Computed values

InGaZnO$_{4}$ (amorphous, low density, 5.53 g/cm³), Zn atom (bonded to 4 O; to 5 O without the defect; 3.45 Å from the defect) at interstitial H (charge -1; as H on metal; nearest metals Zn at 1.7 Å, Zn at 1.7 Å, Ga at 3.3 Å, Zn at 3.5 Å and In at 3.7 Å) by r2SCAN (remark: not checked against measurements; a learned potential made the glass; usually not the lowest form at this charge; without the cell's charged background, about 0.2 eV higher per unit of positive charge; with the core hole its sign may differ) → initial-state Zn 1s core-level binding energy shift relative to the Zn average in the defect-free film 0.03 eV, Zn 1s BE shift (initial state only, same atom, defective minus pristine) 0.03 eV
wurtzite BeO (P6$_{3}$mc), F interstitial by r2SCAN (remark: the guest may have taken a host atom's site; this charge state isn't settled) → fluorine Bader net charge at a total defect charge of +2 -0.94 e
α-AlF$_{3}$(01$\bar{1}$2) (CN = 5 site), reaction Al* + 3 F* + 2 CO(g) → Al vacancy + AlF3(CO)2(g) at a top Al atom (originally bonded to 5 F), 1.92 nm² supercell by rev-vdW-DF2//r2SCAN+rVV10 (remark: not checked against measurements) → overall reaction energy per atom removed 3.77 eV
adlayer of atomic Ti on Si/Ti-terminated C54-TiSi2(131) (axes a < b < c), supercell area of 1.11 nm² by rev-vdW-DF2 (remark: not checked against measurements; the surface itself rearranges; lies above a mixture of thinner and denser layers in rev-vdW-DF2) → mean energy of formation per adsorbate from Ti(s) at 3.6 per nm² 0.38 eV
CoSi (P2$_{1}$3), off-center H on Co's site by PBEsol + defect scattering theory (remark: not checked against measurements; only the initial slope, as a whole at.% may add far less; may not be converged with the cell's size) → Δρ$_{0}$/c in the dilute limit 299 μΩ cm per at.%
Al-doped polar orthorhombic HfO$_{2}$ (Pca2₁) with Al on 6.25% of cation sites and charge-compensating vacancies on 1.56% of O sites, Hf$_{30}$Al$_{2}$O$_{63}$ SQS (one configuration), (001) film, in-plane strain -2% biaxial, single domain, long axis labelled 1, polarization axis labelled 3 with its sense taken from the fluorite parent by r2SCAN+rVV10 (remark: not checked against measurements) → d33,f (clamped film, out-of-plane) -1.14 pm/V
wurtzite GaN (P63mc), Re on Ga's site, net spin 2 μB at charge +2 and 1 μB at charge +1 by HSE06 → mass-weighted atomic displacement between the relaxed +2 and +1 charge states 2.05 amu^½ Å, largest atomic displacement between the +2 and +1 charge states 0.12 Å
gaseous Ti(NMe2)4(PMe3) by PBE0-D3(BJ) → electric dipole moment 2.91 D, HOMO energy, E$_{HOMO}$ -5.17 eV, calculated HOMO-LUMO energy gap 4.75 eV, zero-point energy (ZPE) 1156.2 kJ mol⁻¹, standard entropy S° at 298 K 742 J/(mol K), harmonic frequency of the mode with the highest IR intensity 2953 cm^-1
the gas-phase addition OsO4 + SiH4 → OsO2(SiH3O)(OH) by PBE0-D3(BJ)//ωB97X-D3(BJ) (remark: not checked against measurements) → ΔH‡ (298 K, singlet path, vs. separated reactants) 55.8 kJ mol⁻¹
perovskite CaTiO$_{3}$ with 6 Ti replaced by Hf in a supercell of 8 formula units, stress-free P1 structure, one SQS configuration, axes of the pseudocubic cell with a ≤ b ≤ c by LDA (remark: the same calculation in r2SCAN+rVV10 missed its lab check; the cell is polar, so this may be a frozen ferroelectric's response) → soft-mode wavenumber along a 89 cm^-1, soft-mode frequency along the b axis 185 cm^-1, soft-mode frequency along the c axis 165 cm^-1, relative contribution of the soft mode to the lattice dielectric constant along a 0.28, relative weight of the soft mode in the phonon part of the permittivity (E ∥ b) 0.20, soft-mode fraction of the ionic dielectric constant along c 0.09
t-Hf$_{0.5}$Zr$_{0.5}$O$_{2}$:Be (P42/nmc) with 3.12% Be on the cation sublattice and 1.56% charge-compensating V_O on the O sublattice, in-plane cell vectors of the polar phase's (001) plane scaled by +2% biaxial strain, own orientation of lowest energy, one special quasi-random Zr$_{16}$Hf$_{15}$BeO$_{63}$ cell by r2SCAN (remark: the same calculation in r2SCAN+rVV10 missed its lab check; the tetragonal cell is distorted, and is tetragonal only on average; functionals disagree widely) → ⟨ε^S⟩, static relative permittivity 18.1, out-of-plane static dielectric constant (constant strain, c axis in plane) 19.4, ε$_{min}$^S (static, smallest principal value) 14.0, intermediate principal static dielectric constant (strain-clamped) 19.8, maximum principal value of the clamped static dielectric tensor (constant strain) 20.4
aqueous conversion of [Co(C2H2O2S)(H2O)4] (octahedral, quartet, ligand bound by 1 carboxyl O and 1 thiol S) to [Co(C2H2O2S)(H2O)5] (octahedral, quartet, ligand bound by 1 thiol S), balanced by liquid water; ligand, in any protonation state: thioglycolate by LC-ωPBE-D3(BJ)/SMD//B3LYP-D4 with no outer waters (remark: not checked against measurements) → ΔG⦵ at 25 °C 37.3 kJ mol⁻¹
an As vacancy near the interface of Al2O3 on cation-terminated In0.5Ga0.5As(001), 4.8 Å into the In0.5Ga0.5As from interface 2, the lower cation-terminated (001) face of In0.5Ga0.5As against Al2O3, at a site bonded to 2 Ga + 2 In by HSE06 (remark: one site in one model; one charge is only metastable; this method missed its lab check) → (+3/+1) charge transition level above the VBM of In$_{0.5}$Ga$_{0.5}$As -0.16 eV, E$_{CBM}$(In$_{0.5}$Ga$_{0.5}$As) − ε(+3/+1) 0.68 eV, thermodynamic transition level ε(+3/+1) relative to the valence band maximum of amorphous Al$_{2}$O$_{3}$ 1.74 eV, CTL (+3/+1) depth below the a-Al$_{2}$O$_{3}$ CBM 3.69 eV, (+2/+1) charge transition level above the VBM of In$_{0.5}$Ga$_{0.5}$As -0.47 eV, E$_{CBM}$(In$_{0.5}$Ga$_{0.5}$As) − ε(+2/+1) 0.99 eV
gaseous CBr3, name: tribromomethyl radical by binary-encounter-Bethe (BEB) theory on Hartree-Fock orbitals with an ωB97M-V threshold (remark: not checked against measurements) → total ionisation cross section σ$_{ion}$ for 70 eV electrons 13.2 Å², total ionisation cross section σ$_{ion}$ for 100 eV electrons 12.4 Å², total ionisation cross section σ$_{ion}$ for 200 eV electrons 9.40 Å², total ionisation cross section σ$_{ion}$ for 500 eV electrons 5.30 Å², total ionisation cross section σ$_{ion}$ for 1000 eV electrons 3.16 Å²
a-SiOCN (11 at.% H, Si$_{40}$O$_{40}$N$_{18}$C$_{10}$H$_{14}$ supercell), reaction Si-O + H2O → Si-OH + H-O of one molecule with one Si-O bond, one site picked for a low-lying TS, d(Si–O) = 1.65 Å, ∠Si–O–Si = 134°, attacked Si bound to 2 O + 2 N, leaving O to 2 Si by r2SCAN+rVV10 (remark: not checked against measurements; the glass is a bond-switching model) → energy of the unreacted molecule adjacent to the bond vs. the isolated molecule and guest-free glass -0.65 eV
gaseous Se(NMe2)2, name: bis(dimethylamido)selenium by B2GP-PLYP-D3(BJ)//ωB97X-D3(BJ) (remark: not checked against measurements) → vertical ionisation energy (VIE) 7.93 eV, first adiabatic ionization energy 7.19 eV
amorphous Ga-Zn oxide (Ga:Zn = 1:5), Zn atom (bonded to 4 O at 1.95 to 2.12 Å), defect-free, quenched sample 2 by LAK on r2SCAN geometries (remark: such values missed their lab check; a learned potential made the glass) → nuclear quadrupole coupling constant C_Q of ⁶⁷Zn -19.7 MHz
gaseous IrOBr, name: bromooxoiridium by binary-encounter-Bethe (BEB) theory on Hartree-Fock orbitals with an ωB97M-V threshold (remark: not checked against measurements; Hartree-Fock's electronic state may differ from DFT's) → total ionisation cross section σ$_{ion}$ for 70 eV electrons 9.74 Å², total ionisation cross section σ$_{ion}$ for 100 eV electrons 9.60 Å², total ionisation cross section σ$_{ion}$ for 200 eV electrons 7.81 Å², total ionisation cross section σ$_{ion}$ for 500 eV electrons 4.70 Å², total ionisation cross section σ$_{ion}$ for 1000 eV electrons 2.87 Å²
Si$_{3}$N$_{4}$ (amorphous, 4.3 NH$_{2}$ + 4.3 NH per nm²), surface N atom (bonded to H and Si, and to Hf of the adsorbate; 0.7 Å below the adsorbate-free surface's top heavy atom) beside reacted HfI4 (split into HfI3 (on N) and I (on Si)), adsorbate coverage of 0.86 per nm² by r2SCAN on r2SCAN+rVV10 geometries (remark: one small patch, and a learned potential made the glass; the surface is metastable, as it has a lower form; other products may be lower) → ground-state QTAIM charge of N -1.75 e, net Bader charge of the core-ionized nitrogen atom, core-hole charge included -1.47 e
In-Zn-O in the amorphous phase (In:Zn at. ratio 1:2), O atom (bonded to 2 In and 2 Zn at 1.96 to 2.46 Å), quenched structure 2, no defects by r2SCAN with semicore states (remark: such values missed their lab check; a learned potential made the glass) → ¹⁷O quadrupolar coupling constant C_Q 3.44 MHz
Mo(CH$_{2}$CHCHCH$_{2}$)$_{3}$/Mo(110) adsorption system by optB88-vdW//rev-vdW-DF2 (remark: the same calculation in rev-vdW-DF2 missed its lab check on binding energies; some starts fell apart, so it may be short-lived) → Gibbs adsorption energy within the harmonic approximation at 200 °C and 10 Pa -4.65 eV, Gibbs adsorption energy within the harmonic approximation at 300 °C and 10 Pa -4.35 eV, Gibbs adsorption energy within the harmonic approximation at 400 °C and 10 Pa -4.05 eV
monoclinic HfO$_{2}$, space group P21/c, with C substituted on 12.5% of the cation sublattice, zero stress, one Hf$_{28}$C$_{4}$O$_{64}$ special quasirandom structure (SQS) by LDA (remark: not checked against measurements) → ε$_{∞}$ (mean) 4.65
amorphous indium gallium zinc oxide with an atomic ratio of In:Ga:Zn = 4:1:1, O atom (bonded to 3 In and 1 Zn; 3.46 Å from the defect) at an O vacancy holding one H (charge -1; as H on metal; the missing O was bonded to 2 In, 1 Ga and 1 Zn; nearest metals Zn at 1.8 Å, In at 1.8 Å, Zn at 2.5 Å, In at 2.7 Å and In at 3.5 Å) by r2SCAN (remark: such values missed their lab check; a learned potential made the glass; it may ionize in a larger cell; metals trap two of the electrons, and in HSE06 such forms are almost never as stable as charge +1) → ¹⁷O quadrupolar coupling constant C_Q 2.43 MHz, η$_{Q}$ 0.67
Pd$_{2}$In$_{3}$ (P$\bar{3}$m1), orientation-averaged, single crystal, diffuse surface scattering (p = 0) by r2SCAN with spin–orbit coupling + a Boltzmann size-effect model (remark: not checked against measurements; its bulk resistivity comes from a calculation that missed its lab check) → resistivity of a 5 nm wide square wire at 295 K 40.0 μΩ·cm, resistivity of a 10 nm wide square wire at 295 K 24.6 μΩ·cm, resistivity of a 20 nm wide square wire at 295 K 16.7 μΩ·cm, resistivity of a 50 nm wide square wire at 295 K 12.0 μΩ·cm